Calculated properties

compound	case	functional	remark	result
clean (0001) surface of ruthenium	tetrakis(dimethylamido)hafnium adsorbed on a full inhibitor layer of benzenethiol (bound by PhSH → C6H5* + S* + ½ H2; 1.9 per nm²), less one molecule per cell,, supercell area 1.57 nm², p_gas = 10 Pa	transition-state theory on r2SCAN+rVV10	not checked against measurements; with estimated vibrations	log10(θ) at adsorption-desorption equilibrium for the intact molecule, 250 °C, reactions ignored -1.4
amorphous SiO2 with 4.1 OH per nm²	bis(ethylcyclopentadienyl)ruthenium adsorbed on a full inhibitor layer of HCOOH (bound by HCOOH + OH* → CHO2* + H2O; 4.1 per nm²), 1.45 nm² cell, gas at 10 Pa	transition-state theory on r2SCAN+rVV10	not checked against measurements; one patch of a glass that a learned potential made; the slab has a lower form; with estimated vibrations	log10(θ) at adsorption-desorption equilibrium for the intact molecule, 250 °C, reactions ignored -6.8
bare Pt(111)	HfCl4 adsorbed on a full inhibitor layer of butanethiol (bound by BuSH → C4H9S* + ½ H2; 5.4 per nm²), less one molecule per cell,, 1.67 nm² cell, gas at 10 Pa	transition-state theory on optB88-vdW//r2SCAN+rVV10	not checked against measurements; with estimated vibrations	log10(θ) at adsorption-desorption equilibrium for the intact molecule, 250 °C, reactions ignored -8.2
bare Mo(110)	MoO2Cl2 adsorbed on a full inhibitor layer of ethanol (bound by EtOH → C2H5O* + ½ H2; 5.9 per nm²), less one molecule per cell,, 1.54 nm² cell, gas at 10 Pa	transition-state theory on r2SCAN+rVV10	not checked against measurements; the reference layer relaxed to a lower form; with estimated vibrations	log10(θ) at adsorption-desorption equilibrium for the intact molecule, 400 °C, reactions ignored 0.0